[BEEF-vdW (VASP)] O adsorbed on monolayer Tc on Pt(111) under +2.4% strain: oxygen adsorption energy (θ = 1/4 ML) = -3.73 eV, differential Ead of O (θ from 1/4 to 1/2 ML) = -3.33 eV, incremental adsorption energy of O from 1/2 to 1 ML coverage = -2.91 eV, adsorption-induced work-function shift ΔΦ at θ = 1/4 ML = -0.03 eV, ν(O–surface) at 1/4 ML coverage = 427 cm^-1
[r²SCAN (VASP, four layers)] O* on Ir(111): oxygen adsorption energy (θ = 1/4 ML) = -1.69 eV, differential Ead of O (θ from 1/4 to 1/2 ML) = -1.41 eV, incremental adsorption energy of O from 1/2 to 1 ML coverage = -0.406 eV, adsorption-induced work-function shift ΔΦ at θ = 1/4 ML = 0.21 eV, ν(O–surface) at 1/4 ML coverage = 501 cm^-1
[PET-MAD (a learned potential)] W/Pt/Au(111) surface (one W layer) with adsorbed oxygen: oxygen adsorption energy (θ = 1/4 ML) = -5.76 eV, differential Ead of O (θ from 1/4 to 1/2 ML) = -5.85 eV, incremental adsorption energy of O from 1/2 to 1 ML coverage = -4.94 eV, ν(O–surface) at 1/4 ML coverage = 490 cm^-1
[the mean of r²SCAN and BEEF-vdW] oxygen on Sc(0001): oxygen adsorption energy (θ = 1/4 ML) = -6.50 eV, differential Ead of O (θ from 1/4 to 1/2 ML) = -6.46 eV, incremental adsorption energy of O from 1/2 to 1 ML coverage = -6.43 eV, adsorption-induced work-function shift ΔΦ at θ = 1/4 ML = 0.05 eV, ν(O–surface) at 1/4 ML coverage = 283 cm^-1, energy change on swapping the surface and subsurface layers under oxygen = 0.00 eV/atom
[PET-MAD (a learned potential)] oxygen adlayer on Al(111) with the second metal layer replaced by V: oxygen adsorption energy (θ = 1/4 ML) = -5.28 eV, differential Ead of O (θ from 1/4 to 1/2 ML) = -5.36 eV, incremental adsorption energy of O from 1/2 to 1 ML coverage = -6.08 eV, ν(O–surface) at 1/4 ML coverage = 353 cm^-1
[PET-MAD (a learned potential)] V/Os/Ru(0001) surface (one V layer) with adsorbed oxygen: oxygen adsorption energy (θ = 1/4 ML) = -6.84 eV, differential Ead of O (θ from 1/4 to 1/2 ML) = -6.17 eV, incremental adsorption energy of O from 1/2 to 1 ML coverage = -5.24 eV, ν(O–surface) at 1/4 ML coverage = 530 cm^-1
[r²SCAN (our DFT code, four layers)] oxygen on Pt(111) at +2.5% strain: oxygen adsorption energy (θ = 1/4 ML) = -1.48 eV, differential Ead of O (θ from 1/4 to 1/2 ML) = -1.03 eV, incremental adsorption energy of O from 1/2 to 1 ML coverage = 0.0639 eV, ν(O–surface) at 1/4 ML coverage = 431 cm^-1
[RPA (VASP)] monolayer Pt/Ir(111) surface with adsorbed oxygen: oxygen adsorption energy (θ = 1/4 ML) = -0.782 eV
[r²SCAN (VASP, free layers: 2, k points: 12, layers: 4)] oxygen on Ag(111): oxygen adsorption energy (θ = 1/4 ML) = -0.454 eV, adsorption-induced work-function shift ΔΦ at θ = 1/4 ML = 1.2 eV
[BEEF-vdW (Quantum ESPRESSO)] O* on Co(0001): oxygen adsorption energy (θ = 1/4 ML) = -2.62 eV, differential Ead of O (θ from 1/4 to 1/2 ML) = -1.65 eV, incremental adsorption energy of O from 1/2 to 1 ML coverage = -0.892 eV, adsorption-induced work-function shift ΔΦ at θ = 1/4 ML = 0.69 eV
[BEEF-vdW (Quantum ESPRESSO)] oxygen on a monolayer of Co on Fe(110) at +4% strain: oxygen adsorption energy (θ = 1/4 ML) = -2.56 eV, differential Ead of O (θ from 1/4 to 1/2 ML) = -1.89 eV, incremental adsorption energy of O from 1/2 to 1 ML coverage = -1.32 eV, adsorption-induced work-function shift ΔΦ at θ = 1/4 ML = 0.68 eV, ν(O–surface) at 1/4 ML coverage = 415 cm^-1
[PET-MAD (a learned potential)] O* on -2%-strained Y_ML/Pb/Y(0001): oxygen adsorption energy (θ = 1/4 ML) = -7.76 eV, differential Ead of O (θ from 1/4 to 1/2 ML) = -7.59 eV, incremental adsorption energy of O from 1/2 to 1 ML coverage = -7.56 eV, ν(O–surface) at 1/4 ML coverage = 334 cm^-1
[PET-MAD (a learned potential)] oxygen on a monolayer of Re on W(110) at +0.7% strain: oxygen adsorption energy (θ = 1/4 ML) = -4.16 eV, differential Ead of O (θ from 1/4 to 1/2 ML) = -4.12 eV, incremental adsorption energy of O from 1/2 to 1 ML coverage = -3.58 eV, ν(O–surface) at 1/4 ML coverage = 474 cm^-1
[the mean of r²SCAN and BEEF-vdW] oxygen on a monolayer of Ir on Rh on Ir(111): oxygen adsorption energy (θ = 1/4 ML) = -1.67 eV, differential Ead of O (θ from 1/4 to 1/2 ML) = -1.30 eV, incremental adsorption energy of O from 1/2 to 1 ML coverage = -0.384 eV, adsorption-induced work-function shift ΔΦ at θ = 1/4 ML = 0.19 eV, ν(O–surface) at 1/4 ML coverage = 490 cm^-1, energy change on swapping the surface and subsurface layers under oxygen = -0.17 eV/atom
[HSE06 (VASP, free layers: 2, layers: 4)] O adsorbed on monolayer Pd on Pt(111) under +2% strain: oxygen adsorption energy (θ = 1/4 ML) = -1.26 eV, adsorption-induced work-function shift ΔΦ at θ = 1/4 ML = 0.71 eV
[BEEF-vdW (VASP)] oxygen adsorbed on W(110) strained by +2%: oxygen adsorption energy (θ = 1/4 ML) = -4.07 eV, differential Ead of O (θ from 1/4 to 1/2 ML) = -3.96 eV, incremental adsorption energy of O from 1/2 to 1 ML coverage = -3.43 eV, adsorption-induced work-function shift ΔΦ at θ = 1/4 ML = 0.072 eV, ν(O–surface) at 1/4 ML coverage = 482 cm^-1